{"compound": "NpB₁₂", "space_group": "Fm3̄m", "method": "r²SCAN", "formation energy [eV/atom]": -0.26}
{"compound": "Ra₂GdCu₂CoO₇", "space_group": "Pmmm", "method": "r²SCAN+U", "formation energy [eV/atom]": -2.08}
{"compound": "Nb", "space_group": "P1̄", "method": "r²SCAN", "formation energy [eV/atom]": 0.17}
{"compound": "ordered Ta₀.₅Nb₀.₅P", "space_group": "Imm2", "method": "r²SCAN", "formation energy [eV/atom]": -1.07}
{"compound": "NASICON-type KZr₂(PO₄)₃", "method": "r²SCAN", "formation energy [eV/atom]": -2.97}
{"compound": "Ti2Ni-type Hf₂Pt", "method": "r²SCAN", "formation energy [eV/atom]": -0.85}
{"compound": "Tl₂HfSi₃O₉", "space_group": "P6₃/m", "method": "r²SCAN", "formation energy [eV/atom]": -2.79}
{"compound": "Ba₂In₂O₅", "space_group": "C2/m", "method": "r²SCAN", "formation energy [eV/atom]": -2.25}
{"compound": "CeRh₂Si₂", "space_group": "I4/mmm", "method": "r²SCAN", "formation energy [eV/atom]": -1.13}
{"compound": "Sc6BiSb3As2", "space_group": "C2/m", "method": "r²SCAN", "formation energy [eV/atom]": -1.20}
{"compound": "La3ScTe4", "space_group": "Cmmm", "method": "r²SCAN+rVV10", "formation energy [eV/atom]": -1.67}
{"compound": "ZrCo4Cu", "space_group": "F-43m", "method": "r²SCAN", "formation energy [eV/atom]": -0.10}